Calculated properties

DFT-r2SCAN predicts that Ga1 Li1 Pd1 (P-3m1, #164) has a plasma frequency of 7.09 eV, an RMS Fermi velocity of 9.73 ×10⁵ m/s, a figure of merit ρ0λ of 9.73 ×10⁻¹⁶ Ω m², a ħω_p,min of 6.81 eV, a maximum Drude plasma frequency of 7.63 eV and a figure of merit ρλ along the optimal transport axis of 8.49 ×10⁻¹⁶ Ω m².
r2SCAN+rVV10 predicts that CsSnI4 (Cmcm) has a colour parameter L* of 49, an a* coordinate in CIELAB color space of 1, a b* coordinate in CIELAB colour space of -3 and a C* value in CIELAB color space of 4.
r2SCAN+U predicts that F8 K2 Mn3 (C2/m, #12) has a me* (DOS) of 0.36 m_e, a conduction-band effective DOS at room temperature of 5.5e+18 cm^-3, an energy offset of the next same-spin conduction band of 3.80 eV, an energy distance to the bottom of the conduction band of opposite spin of 0.59 eV, a hole effective mass of 7.9 m_e and a density-of-states mass md* for holes of 6.4 m_e.
r2SCAN+rVV10 predicts that Ba1 Ca2 Te3 (P-3m1, #164) has an E(VB) − E(VB−1) of 0.02 eV.